DFT results

Sn4S7Se (P3m1), +3% uniaxial strain along [0001] by PBEsol+D3(BJ) -> average electron effective mass 0.36 m0